HCHO(ads) → CH2(ads) + O(ads) on Si-terminated Mo3Si(110)
functional: rev-vdW-DF2
length of the breaking C-O bond in the transition state: 2.13 Å
TS imaginary mode frequency with a frozen slab (absolute value): 379 cm-1
q_Bader(ads) at the TS: -1.47 e
ΔZPE‡ (forward): -0.08 eV

amorphous Al2O3 bearing 7.2 OH groups per square nanometer, surface Al atom (bonded to 4 O, and to Cl of the adsorbate; 1.5 Å below the adsorbate-free surface's top heavy atom) beside reacted SiHCl3 (split into Cl2H2OSi (with OH from the slab, with no bond to the surface) and Cl (on Al)), adsorbed at a surface density of 0.90 × 10¹⁴ per cm²
functional: r2SCAN+rVV10
remark: one small patch, and a learned potential made the glass; the surface is metastable, as it has a lower form; other products may be lower
shortest Al–O bond length: 1.79 Å
longest Al-O bond distance: 1.94 Å
surface–adsorbate Al–Cl bond length: 2.16 Å

indium gallium zinc oxide (InGaZnO4) (P2/m), nitrogen-for-oxygen substitution (NO), ordered cation distribution, stable (not metastable) configuration for each charge state
functional: r2SCAN
remark: the supercell may bias an open shell's anisotropy; not checked against measurements
algebraically smallest eigenvalue of Pij, the elastic dipole tensor, in the 0 charge state (positive if the crystal expands): 1.2 eV
second-largest principal component of the elastic dipole tensor for charge state 0 (positive if the defect expands the lattice): 1.8 eV
P1 in the 0 charge state (elastic dipole principal values ordered P1 ≥ P2 ≥ P3, positive for dilatation of the crystal): 2.8 eV

H_i point defect near the interface of a-Al2O3 on a-InGaZn4O7, 3.9 Å inside a-Al2O3 from interface 1, coordinated by 1 O (q = +1) or 2 Al (q = -1)
functional: HSE06
remark: one site in one model; one charge is only metastable; this method missed its lab check
(+1/-1) charge transition level above the a-Al2O3 VBM: 3.73 eV
E_CBM(a-Al2O3) − ε(+1/-1): 1.70 eV

amorphous Ga-Zn oxide (Ga:Zn = 5:1), O atom (bonded to 2 Ga and 1 Zn; 3.07 Å from the defect) at an O vacancy holding one H (charge +1; as H on metal; the missing O was bonded to 3 Ga; nearest metals Ga at 2.0 Å, Ga at 2.4 Å, Ga at 2.5 Å, Ga at 3.1 Å and Zn at 3.5 Å)
functional: HSE06 on r2SCAN geometries
remark: such values missed their lab check; a learned potential made the glass
¹⁷O C_Q: 5.79 MHz

the gas-phase reaction WO2Et2 → WO2Et + Et
functional: ωB97M(2)//PBE0-D3(BJ)
bond-breaking enthalpy at 298 K: 315.7 kJ mol⁻¹

(001)-oriented o-ZrO2 (Pca2_1) between two shorted LaNiO3(001) electrodes terminated by LaO planes, 8 cation planes thick, cubic perovskite LaNiO3 strained to fit the film, abrupt single-domain model, polarization counted from cubic fluorite
functional: spin-polarized r2SCAN+rVV10 on geometries relaxed without spin
remark: the same calculation in HSE06 missed its lab check; the electrode is strained by up to 5.7%; an electrode reconstructed
conduction-band offset from the electrode Fermi level (P away from the interface): 2.76 eV
φBn at the interface where P points from the film into the electrode: 2.42 eV
hole barrier Φh at the interface with negative bound polarization charge: 1.61 eV
Schottky barrier for holes ΦBp (P toward the contact): 1.95 eV

HF attack on an Y(OH)2(H2O)-OY(OH)2(H2O) cluster representing Y2O3 with Y–O bond rupture in aqueous medium, explicit solvation by 3 further H2O, 1 mol dm⁻³ etchant, mechanism in which the metal first coordinates the new ligand
functional: ωB97M-V/SMD//B3LYP-D4
remark: this method missed its lab check; the metal has fewer neighbors than in many solids, so may react far more easily than its film; the metal may hold too few waters; ωB97M-V's barriers on metals are below measured ones; forms with a further bridge, which can be much lower, were left out
Gibbs free energy of activation ΔG‡ at 25 °C for the greatest climb from the reactants or any previously reached minimum: 40.2 kJ mol⁻¹
base-10 logarithm of the per-bond Eyring rate in s⁻¹ at 25 °C and an etchant concentration of 1 mol L⁻¹: 5.7

(100) surface of Si0.5Ge0.5 in the 2×1 reconstruction with one H at each end of every dimer, etch step (*Ge)SiH3 → *GeH + SiH2(g) (SiH2 leaving; once the site has reacted with 2 H2), 1.22 nm² cell, at the silicon atom that initially has bonds of 1.48, 1.48 and 1.49 Å to hydrogen and 2.39 Å to germanium and loses the 1.48 and 2.39 Å bonds
functional: r2SCAN+rVV10
remark: this method missed its lab check on desorption; may include the relief of strain in an etched pit; one random arrangement of the alloy
reaction energy to separated products: 2.97 eV

ligand-dissociation step Ru(cyclo[CCHCHCHCH])* ⟶ Ru* + cyclo[CCHCHCHCH]* at the Ru(0001) surface
functional: optB88-vdW//rev-vdW-DF2
remark: this method puts whole depositions too far uphill
surface reaction energy ΔE, each adsorbate in its own cell: 0.44 eV

a rearranged form of amorphous SiO2 with F, after adsorbing 2.8 HF per nm², 1.45 nm² cell
functional: r2SCAN+rVV10
remark: a rebuilt layer, which a real surface needn't reach; from a provisional projection; one patch of a glass that a learned potential made
initial mean ICOHP of intact Si–O backbonds, surface Si later bonded to 1 added F: -9.03 eV
post-modification mean ICOHP of surviving back bonds to O at surface Si bonded to 1 added F: -9.22 eV

D019 Ni3Sn
functional: RPBE
remark: not checked against measurements
total EPC strength λ: 0.159
a-axis transport EPC constant: 0.167
λtr along the c axis: 0.165
Allen-Dynes logarithmic average phonon frequency: 16.4 meV